Computed values

CoNi3Al2 (P2/m, #10)
functional: SevenNet-l3i5 (machine-learned potential)
E_form: -0.4 eV atom⁻¹

PdPb2 (I4/mcm, #140), fixed PdIn2 cell
functional: r2SCAN
min. optical phonon freq. at Γ (imag. as negative): 65.21 cm^-1